{"formula": "BaIrRhB₂ (barium iridium rhodium boride)", "sg": "I-4m2", "case": "(100)-oriented surface, 7.8 Å thick film", "xc": "HSE12s", "E_vac − EF [eV]": 3.67}
{"formula": "InGa5AlAs7", "sg": "R3m", "case": "neutral As vacancy (site 4 of 7), 42-atom cell, from the pure elements", "xc": "hybrid DFT (HSE06)", "remark": "doubtful: it includes the strain energy of another functional's geometry", "E_f [eV]": 3.71}
{"formula": "intermetallic Sc₂Co₃In", "sg": "P6₃/mmc", "xc": "DFT-PBEsol", "electronic density of states near the Fermi level (within about 0.4 eV) [states/eV per atom]": 1.073, "electron spin polarization in an energy window around EF [%]": -37.43, "Voigt–Reuss–Hill shear modulus [GPa]": 35.75, "VRH-averaged elastic modulus E [GPa]": 97.96, "C11 [GPa]": 209.4, "C12 [GPa]": 95.05}
{"formula": "monoclinic BiBa₂SbO₆", "xc": "SevenNet-0+D3(BJ) (machine-learned potential)", "formation energy [eV atom⁻¹]": -2.20}
{"formula": "intermetallic Mg₇YZn₅", "sg": "C2", "case": "Cd_Zn center (12-fold site), 1 out of 10", "xc": "DFT (LDA)", "remark": "doubtful: it includes the strain energy of another functional's geometry", "substitution energy [eV]": -0.07}
{"formula": "intermetallic NbRuAu", "sg": "Cmcm", "case": "V_Au (q = 0) center, 36-atom supercell", "xc": "HISS", "electronic density of states near the Fermi level (within about 0.4 eV) [states/eV per atom]": 0.312}
{"formula": "intermetallic Mn₂Pd₅Cu", "sg": "I4/mmm", "xc": "HISS", "electronic density of states near the Fermi level (within about 0.4 eV) [states/eV per atom]": 0.317, "electron spin polarization in an energy window around EF [%]": -16.87, "maximum local spin moment [μB]": 4.567}
{"formula": "Nb5Se4", "sg": "I4/m", "case": "Au substituting for Nb (12-fold site), 1 in 15", "xc": "DFT (r2SCAN)", "substitution energy [eV]": 1.07}
{"formula": "Mg₆Ca₃Sb₂PAs₃", "sg": "P31m", "xc": "DFT (LDA)", "calculated band-gap energy [eV]": 1.16}
{"formula": "HfTe (hafnium telluride)", "sg": "P4/nmm", "case": "two-dimensional (2D) nanosheet, layer count 2", "xc": "r2SCAN+D3(BJ)", "average nearest-neighbor distance [Å]": 2.938, "out-of-plane distance between the outermost atoms [Å]": 11.69, "avg. interlayer spacing [Å]": 7.295}
{"formula": "BeZnTe₂ (beryllium zinc telluride)", "sg": "Cm", "case": "V_Te (q = 0) center (site 1 of 4), supercell size: 32 atoms, reference: pure elements", "xc": "hybrid DFT (HSE06)", "remark": "doubtful: it includes the strain energy of another functional's geometry", "E_f [eV]": 3.53}
{"formula": "intermetallic IrCo₂Ni(11-20) surface", "sg": "P-6m2", "case": "7.8 Å thick film", "xc": "DFT (r2SCAN)", "average nearest-neighbor distance [Å]": 2.425, "slab thickness between the outermost nuclei [Å]": 6.569, "shortest interatomic distance d_min [Å]": 2.342}
{"formula": "Mn₃B₂ (manganese boride)", "sg": "P4/mbm", "case": "(101)-oriented surface, 3.8 Å thick film", "xc": "DFT-PBEsol", "remark": "doubtful", "specific surface energy [J m-2]": 3.57}
{"formula": "HgZnSn2Sb4", "sg": "I-4", "xc": "DFT-PBEsol", "C33 [GPa]": 64.01, "C44 [GPa]": 26.63, "Poisson's ratio (Voigt–Reuss–Hill average)": 0.305}
{"formula": "ordered In₀.₂₅Al₀.₇₅Sb", "sg": "P1", "xc": "PET-OMat-S (machine-learned potential)", "average volume per atom [Å3/atom]": 31.7}
{"formula": "Fe₄AsP₃Se₄", "sg": "P1", "xc": "MACE-MPA-0 (machine-learned potential)", "formation energy [eV atom⁻¹]": -0.37}
{"formula": "Mg₂Ir₅CoB₂ (magnesium iridium cobalt boride)", "sg": "P4/mbm", "case": "Hᵢ (q = 0) center, supercell size: 40 atoms, reference: pure elements", "xc": "DFT (r2SCAN)", "E_f [eV]": 0.28}
{"formula": "InGa4As5", "sg": "Cm", "xc": "DFT (r2SCAN)", "average volume per atom [Å3/atom]": 23.8}
{"formula": "Mo₅B₂P", "sg": "I4/mcm", "xc": "DFT (r2SCAN)", "electronic density of states near the Fermi level (within about 0.4 eV) [states/eV per atom]": 0.621}
{"formula": "Pt₅TlAs (platinum thallium arsenide)", "sg": "P4/mmm", "case": "V_Pt (q = 0) center (12-fold site), 28-atom supercell", "xc": "MGGAC", "electronic density of states near the Fermi level (within about 0.4 eV) [states/eV per atom]": 0.238}
{"formula": "yttrium(III) selenide(001) surface", "sg": "Fddd", "case": "18.1 Å thick film", "xc": "hybrid DFT (HSE06)", "electron affinity (EA) [eV]": 3.42}
{"formula": "NiAs-type CuSn", "case": "Au_Sn center, 1 out of 16", "xc": "MS-PBEl", "remark": "doubtful: it includes the strain energy of another functional's geometry", "substitution energy [eV]": 0.49}
{"formula": "intermetallic VRh(110) surface", "sg": "P4/mmm", "case": "3.8 Å thick film", "xc": "DFT (r2SCAN)", "E_vac − EF [eV]": 4.52}
{"formula": "intermetallic TaCoCuAl", "sg": "P4mm", "xc": "DFT (r2SCAN)", "electronic density of states near the Fermi level (within about 0.4 eV) [states/eV per atom]": 0.595}